GaIn2O6Sc (No. 146) by r2SCAN => elastic stiffness c33 256.0 GPa, elastic stiffness c44 76.87 GPa, VRH Poisson's ratio 0.312, polycrystalline longitudinal sound velocity 6.840 km/s, polycrystalline transverse sound velocity 3.573 km/s, Debye temperature Θ_D from the average sound velocity 525.6 K